Y$_{11}$Zn$_{4}$Al$_{9}$ (space group No. 65) / r²SCAN / density of states at the Fermi level: 0.50 per eV per atom
Sc$_{2}$ZrAg (space group No. 123) / r²SCAN / density of states at the Fermi level: 1.00 per eV per atom
CsAg$_{2}$PS$_{4}$ (space group No. 23) / r2SCAN+rVV10 / per-atom electron population of the occupied Cs(5p) states: 6.0 / barycentre of the filled part of the Cs 5p band referenced to the valence band edge E$_{v}$: -8.05 eV / per-atom electron population of the occupied Ag(4d) states: 9.8 / barycentre of the filled part of the Ag 4d band referenced to the valence band edge E$_{v}$: -3.75 eV / per-atom electron population of the occupied P(3p) states: 2.8 / per-atom electron population of the occupied S(3p) states: 4.7
La$_{2}$IrPd$_{3}$Sn$_{4}$ (space group No. 115) / r²SCAN / ε′(633 nm): -3.9 / imaginary relative permittivity (2nk) at 633 nm: 13
Ca3Ag7Al2 (space group R-3m) / r²SCAN / main component V$_{zz}$ of the EFG tensor at Al: -1.37 ×10²¹ V/m² / asymmetry parameter η of the Al EFG tensor: 0.00 / unsigned quadrupole coupling constant (QCC) of Al: 4.85 MHz / highest zero-field quadrupole resonance frequency of the Al nuclei: 1.46 MHz
YSc$_{2}$Mg$_{8}$ (space group No. 12) / r²SCAN / main component V$_{zz}$ of the EFG tensor at Y: -3.10 ×10²¹ V/m² / asymmetry parameter η of the Y EFG tensor: 0.75 / main component V$_{zz}$ of the EFG tensor at Sc: 0.42 ×10²¹ V/m² / asymmetry parameter η of the Sc EFG tensor: 0.72 / unsigned quadrupole coupling constant (QCC) of Sc: 2.23 MHz / highest zero-field quadrupole resonance frequency of the Sc nuclei: 0.452 MHz
KThCu$_{2}$P$_{2}$ (space group No. 164) / r²SCAN / L* (CIELAB colour): 64 / CIELAB a* (+ red, − green): 3 / CIE b*: 0.00 / chroma C*: 3
KEuS2 (space group R-3m) / r2SCAN+rVV10 / L* (CIELAB colour): 41 / CIELAB a* (+ red, − green): 3 / CIE b*: -8 / chroma C*: 9
NaBS2O8 (space group P2/c) / r²SCAN / elastic constant C$_{44}$: 18.6 GPa / elastic constant C$_{55}$: 22.8 GPa / elastic constant C$_{66}$: 13.6 GPa / elastic constant C$_{15}$: -3.6 GPa / elastic constant C$_{25}$: 5.6 GPa / elastic constant C$_{35}$: -27.3 GPa
C$_{6}$H$_{22}$BiCl$_{6}$N$_{3}$O (space group No. 2) / r2SCAN+rVV10 / mean atoms-in-molecules (AIM) charge on N: -1.12 e / mean atoms-in-molecules (AIM) charge on H: 0.27 e / mean atoms-in-molecules (AIM) charge on Bi: 1.74 e / mean atoms-in-molecules (AIM) charge on C: 0.19 e / mean atoms-in-molecules (AIM) charge on O: -1.22 e / mean atoms-in-molecules (AIM) charge on Cl: -0.69 e
Ba2CoInO5 (space group P21) / r2SCAN+U / electron effective mass along b: 45 m₀
CoGa2O4 (space group Imma) / r2SCAN+U / ΔE$_{f}$: -1.93 eV/atom
TlCuHgS$_{2}$ (space group No. 13) / r2SCAN + SOC / r2SCAN gap with SOC: 0.40 eV
C$_{15}$H$_{16}$N$_{2}$O$_{2}$ (space group No. 2) / r2SCAN+rVV10 / mean atoms-in-molecules (AIM) charge on C: 0.19 e / mean atoms-in-molecules (AIM) charge on H: 0.16 e / mean atoms-in-molecules (AIM) charge on O: -1.29 e / mean atoms-in-molecules (AIM) charge on N: -1.37 e
Ni₄AuN (space group C2/c) / r²SCAN / imaginary part of the interband dielectric function at 0.5 eV: 86 / imaginary part of the interband dielectric function at 0.75 eV: 63 / imaginary part of the interband dielectric function at 1 eV: 42 / imaginary part of the interband dielectric function at 1.25 eV: 30 / imaginary part of the interband dielectric function at 1.5 eV: 25 / imaginary part of the interband dielectric function at 2 eV: 18
YHfPd$_{2}$ (space group No. 166) / r²SCAN / average volume of yttrium atoms by Bader partitioning: 15.5 Å^3 / average volume of hafnium atoms by Bader partitioning: 16.5 Å^3 / average volume of palladium atoms by Bader partitioning: 25.4 Å^3
CrFe5 (space group C2/m) / r²SCAN / bulk modulus B$_{0}$: 153 GPa
TiPdPtIn (space group No. 216) / r²SCAN / average volume of titanium atoms by Bader partitioning: 10.0 Å^3 / average volume of palladium atoms by Bader partitioning: 18.4 Å^3 / average volume of platinum atoms by Bader partitioning: 22.2 Å^3 / average volume of indium atoms by Bader partitioning: 15.3 Å^3
La$_{2}$GaAl (space group No. 123) / r²SCAN / imaginary part of the interband dielectric function at 0.5 eV: 6.1 / imaginary part of the interband dielectric function at 0.75 eV: 25 / imaginary part of the interband dielectric function at 1 eV: 44 / imaginary part of the interband dielectric function at 1.25 eV: 55 / imaginary part of the interband dielectric function at 1.5 eV: 44 / imaginary part of the interband dielectric function at 2 eV: 21
Na3Sr2EuBiSb2 (space group Amm2) / HSE06 / theoretical band gap E$_{g}$: 1.15 eV
Sc$_{3}$Pd (space group No. 71) / r²SCAN / L* (CIELAB colour): 77 / CIELAB a* (+ red, − green): -1 / CIE b*: 7 / chroma C*: 7
Sc2Pt2Ga3Si (space group Cm) / r²SCAN / reflectivity (450 nm): 50 % / reflectivity (550 nm): 52 % / reflectivity (633 nm): 53 % / reflectivity (650 nm): 53 %
Sc$_{4}$FeRh (space group No. 15) / r²SCAN / mass density: 4.70 g/cm3
Y$_{2}$RuCu (space group No. 123) / r²SCAN / main component V$_{zz}$ of the EFG tensor at Cu: -1.13 ×10²¹ V/m² / asymmetry parameter η of the Cu EFG tensor: 0.00 / unsigned quadrupole coupling constant (QCC) of Cu: 6.03 MHz / highest zero-field quadrupole resonance frequency of the Cu nuclei: 3.02 MHz
Mg$_{2}$Ir$_{5}$SiB$_{2}$ (space group No. 127) / r²SCAN / main component V$_{zz}$ of the EFG tensor at Mg: 0.91 ×10²¹ V/m² / asymmetry parameter η of the Mg EFG tensor: 0.23 / unsigned quadrupole coupling constant (QCC) of Mg: 4.39 MHz / highest zero-field quadrupole resonance frequency of the Mg nuclei: 1.30 MHz / main component V$_{zz}$ of the EFG tensor at Si: 3.17 ×10²¹ V/m² / asymmetry parameter η of the Si EFG tensor: 0.00
Tl$_{5}$Pb$_{3}$Cl$_{12}$ (space group No. 189) / r2SCAN+rVV10 / theoretical E$_{gap}$ with SO coupling: 0.00 eV
HgUI$_{6}$ (space group No. 2) / r2SCAN+rVV10 / μ_0M_s: 0.069 T
NaYbP$_{2}$S$_{6}$ (space group No. 2) / r²SCAN / imaginary part of the interband dielectric function at 3 eV: 0.03 / imaginary part of the interband dielectric function at 5 eV: 7.1
CrCo$_{2}$Pt$_{9}$ (space group No. 123) / r²SCAN / volume per atom: 14.6 Å³/atom
PdSi$_{3}$As$_{2}$ (space group No. 1) / r²SCAN / average volume of palladium atoms by Bader partitioning: 19.8 Å^3 / average volume of silicon atoms by Bader partitioning: 14.7 Å^3 / average volume of arsenic atoms by Bader partitioning: 24.0 Å^3
CaCu$_{3}$Ga$_{2}$Ru$_{2}$O$_{12}$ (space group No. 12) / r²SCAN / bulk modulus B$_{0}$: 215 GPa
La2YPd9 (space group P4/mmm) / r²SCAN / bandwidth of hyperbolic dispersion: 0.00 eV / mean ε2 over 800–2500 nm (interband only, no Drude term): 1.6